| crystal | space group | case | method | remark | result |
|---|---|---|---|---|---|
| Mo₂N | I4₁/amd | +2.4% uniaxial strain along [110] | vdW-DF-cx | - | density of states within about 0.2 eV of the Fermi level 0.705 states/eV per atom |
| Ag₇Cu₂ | P3̄1m | - | DFT-HSE06 | - | density of states within about 0.2 eV of the Fermi level 0.211 states/eV per atom |
| PbW₃ | Pm3̄n | on the lattice of W3Ge | LDA (VWN) | - | density of states within about 0.2 eV of the Fermi level 0.525 states/eV per atom |
| ordered Ta₀.₅Nb₀.₅Pd₃ | P6̄m2 | -2% biaxial strain in the (11-20) plane | DFT-r2SCAN | - | density of states within about 0.2 eV of the Fermi level 0.516 states/eV per atom; energy relative to the unstrained cell 15.22 meV/atom; mean in-plane stress, positive in tension -7.987 GPa |
| PtSnTi | P6₃/mmc | on the lattice of TiPtAl | DFT-HSE06 | - | density of states within about 0.2 eV of the Fermi level 0.529 states/eV per atom |
| PPbZr₂ | P6₃/mmc | -1.5% biaxial strain in the (10-10) plane | DFT-PBEsol | doubtful: the average over energy may be far from the value at the Fermi level itself, and can even change the other way | density of states within about 0.2 eV of the Fermi level 0.682 states/eV per atom |
| Zr6PtSe2 | P-62m | - | DFT-r2SCAN | - | density of states within about 0.2 eV of the Fermi level 0.449 states/eV per atom |
| A15 Cr₃Pt | - | at 2.5 GPa | DFT-r2SCAN | - | density of states within about 0.2 eV of the Fermi level 1.388 states/eV per atom |
| AuCuIn₂Ni₂ | Cmmm | +3% uniaxial strain along [001] | DFT-PBEsol | - | density of states within about 0.2 eV of the Fermi level 0.607 states/eV per atom; energy relative to the unstrained cell 7.271 meV/atom; uniaxial stress, positive in tension 4.707 GPa |
| rock-salt TiC | Fm-3m | -1% uniaxial strain along [110] | DFT-r2SCAN | - | density of states within about 0.2 eV of the Fermi level 0.127 states/eV per atom; energy relative to the unstrained cell 1.437 meV/atom; uniaxial stress, positive in tension -4.536 GPa |
| LiPtPd2 | P4/mmm | on the lattice of MgPtPd2 | LDA+SOC | - | density of states within about 0.2 eV of the Fermi level 0.916 states/eV per atom; mean Fermi velocity 3.265 10⁵ m/s |
| CuO₂Sr | Cmmm | - | DFT-PBEsol | - | density of states within about 0.2 eV of the Fermi level 0.278 states/eV per atom; shear modulus (Hill average) 45.57 GPa; Young's modulus (Hill average) 120.6 GPa; Poisson's ratio (Hill average) 0.323; longitudinal speed of sound in a polycrystal 5.467 km/s; transverse speed of sound in a polycrystal 2.797 km/s |
| CoGaV₂ | Immm | +3.38% shear strain between [001] and [010] | optB86b-vdW | - | density of states within about 0.2 eV of the Fermi level 0.928 states/eV per atom; mean Fermi velocity 2.482 10⁵ m/s |
| CuPd₄Se | C2/m | - | TM | - | density of states within about 0.2 eV of the Fermi level 0.625 states/eV per atom |
| AgHfZn₆ | P4/mmm | - | DFT-PBEsol | - | density of states within about 0.2 eV of the Fermi level 0.296 states/eV per atom |
| AuNi2InSn4 | P-3m1 | -1% biaxial strain in the (11-20) plane | DFT-r2SCAN | - | density of states within about 0.2 eV of the Fermi level 0.389 states/eV per atom; energy relative to the unstrained cell 1.952 meV/atom; mean in-plane stress, positive in tension -1.550 GPa |
| CdCu₃Mg₂Y₃ | Amm2 | -1.5% biaxial strain in the (001) plane | r2SCAN+D3(BJ)-ATM | - | density of states within about 0.2 eV of the Fermi level 0.736 states/eV per atom; energy relative to the unstrained cell 3.425 meV/atom; mean in-plane stress, positive in tension -1.710 GPa |
| AgCu₂Pd | P4/mmm | - | HSE12s | - | density of states within about 0.2 eV of the Fermi level 0.211 states/eV per atom; mean Fermi velocity 10.56 10⁵ m/s; shear modulus (Hill average) 37.11 GPa; Young's modulus (Hill average) 100.8 GPa; elastic constant C11 170.6 GPa; elastic constant C12 78.24 GPa |
| ordered Ta₀.₆₂₅Nb₀.₃₇₅ | Im3̄m | - | optB86b-vdW | doubtful | density of states within about 0.2 eV of the Fermi level 1.463 states/eV per atom |
| Ba2HfTaO6 | P4/mmm | +1% biaxial strain in the (110) plane | DFT-PBEsol | - | density of states within about 0.2 eV of the Fermi level 0.232 states/eV per atom; energy relative to the unstrained cell 3.153 meV/atom; mean in-plane stress, positive in tension 3.830 GPa |
| Al₅Ir₂Nb | I4/mmm | - | DFT (LDA) | - | density of states within about 0.2 eV of the Fermi level 0.136 states/eV per atom |
| Nb₃Te₂ | I4/mmm | -1.5% uniaxial strain along [110] | rev-vdW-DF2 | - | density of states within about 0.2 eV of the Fermi level 0.483 states/eV per atom; energy relative to the unstrained cell 3.264 meV/atom; uniaxial stress, positive in tension -3.022 GPa |
| CoHf₃SSeTi₃ | P6̄ | +1.6% biaxial strain in the (0001) plane | r2SCAN+SOC | - | density of states within about 0.2 eV of the Fermi level 0.563 states/eV per atom; energy relative to the unstrained cell 6.729 meV/atom; mean in-plane stress, positive in tension 3.590 GPa |
| Rh2Ni | C2/m | - | DFT-PBEsol | - | density of states within about 0.2 eV of the Fermi level 1.574 states/eV per atom; spin polarisation near the Fermi level -13.91 %; largest spin moment on one atom 0.510 μB |